Simulation summary

Formula	Symmetry	Case	Functional	Result	lab value
EuTa2O6	P4/mmm, no. 123	-	PBE	net magnetization 0.00 Bohr magnetons per atom	-
TaFeBi	F-43m	no spin	r2SCAN+rVV10	calculated electronic band gap 1.19 eV	-
NiMnCl4	P21212, no. 18	element: Ni	r2SCAN+U+V (U and V by linear response)	maximum local magnetic moment (r2SCAN+U+V) 4.53 μ_B	-
Ag(IO3)2	P21/c, no. 14	-	r2SCAN+rVV10	highest magnetic moment on any atom 0.45 μ_B; saturation magnetisation μ_0M_s 0.00 T; FM stabilisation energy against the most favourable competing order -34 meV per magnetic atom	-
CaSn2F6	Pnnm, no. 58	-	PBE	crystal density 2.80 g cm⁻³; E_hull (compound itself excluded from the hull) 22 meV per atom; cohesive energy 4.48 eV per atom	-
B3 CaTe	-	-	r2SCAN	formation energy from the elements -1.64 eV per atom	CaTe (NaCl type, Fm-3m): formation enthalpy = -65 kcal/mol (298 K)
vacancy-ordered double perovskite Rb2PtBr6	Fm-3m, no. 225	-	PBE	net magnetization 0.00 Bohr magnetons per atom	-
Li4BaTe3	R-3m	-	PBE	calculated electronic band gap 2.04 eV	-
Tl2SiCl6	Fm-3m, no. 225	-	DD-RSH-CAM with spin-orbit coupling	offset of the lowest direct gap above the band gap calculated with DD-RSH-CAM 0.76 eV	-
SrZn2	P-62m, no. 189	-	r2SCAN	crystal density 5.04 g cm⁻³; E_hull (compound itself excluded from the hull) 109 meV per atom; cohesive energy 1.72 eV per atom; total density of states (TDOS) at E_F 0.65 per eV per atom	-
CoZnGa2	P-421m, no. 113	-	PBE	V/N 15.9 Å³/atom	-
Sc2TiNi3Si3	Amm2, no. 38	-	PBE	crystal density 5.15 g cm⁻³; E_hull (compound itself excluded from the hull) 52 meV per atom; cohesive energy 5.43 eV per atom; total density of states (TDOS) at E_F 0.69 per eV per atom	-